Ga₄Al₄N₇P (#6), neutral Ga vacancy (VGa) (site 4 of 4), supercell size: 32 atoms
functional: HSE06
remark: doubtful: the moment doesn't fit the electron count, so bands are partly filled on this k-mesh
calculated maximum bandgap in the neighbourhood of the Fermi energy: 0.837 eV
calculated energy gap between occupied and unoccupied states: 0.000 eV
net magnetic moment of the simulation cell (spin only): 2 μB
largest single-site spin moment (m_max): 0.553 μB

Al4N2PAs (P3m1), (11-20) surface, 7.0 Å film
functional: PBEsol
ionization energy: 5.1 eV

NaBaAgSnSe₄ (#82), Sr-for-Na substitution (SrNa), 1 in every 4 substituted
functional: r²SCAN
lattice constant a: 7.509 Å
c-axis lattice parameter: 8.379 Å
average distance from the dopant site to its 4 nearest neighbors: 3.088 Å
per-atom volume change ΔV/V_0: 1.000 %

Sc₄SiSe₃ (#139), neutral antisite Si on the Se sublattice (SiSe) (site 2 of 2), supercell size: 32 atoms
functional: optB88-vdW
mean density of states in a window of roughly ±0.4 eV centred on E_F: 0.372 states/eV per atom